Computed values

Formula & Space group & Case & experimental value & Method & Result \\
\hline
MgAuSb & P4/nmm & (111) surface & - & r²SCAN+rVV10 & work function 4.52 eV \\
ordered Na$_{0.25}$Li$_{0.75}$I & Pm$\bar{3}$m, #221 & - & - & HSE06 & magnetic moment 0.00 Bohr magnetons per atom \\
niobium dioxyfluoride & P4/mmm, #123 & - & NbO2F (ReO3 type, Pm-3m): optical gap = 3.1 eV (diffuse reflectance) & HSE06 & calculated E$_{gap}$ 2.38 eV \\
LaRh intermetallic & P6$_{3}$/mmc, #194 & - & LaRh (Cmcm): formation enthalpy = -0.584 eV/atom (298 K, high temperature calorimetry) & r2SCAN & ΔE$_{f}$ -0.53 eV/atom \\